Q: What does DFT-r2SCAN give for Sn₄Ni [I4/mmm, #139] (+2.4% biaxial strain in the (001) plane, other dimensions held) (remark: without LO-TO splitting)?
A: The top optical phonon is 152 cm-1.

Q: What does r2SCAN+D3(BJ) give for C₂F₄ [P2₁/c, #14] (at 4 GPa) (remark: without LO-TO splitting)?
A: The top optical phonon is 1935 cm-1.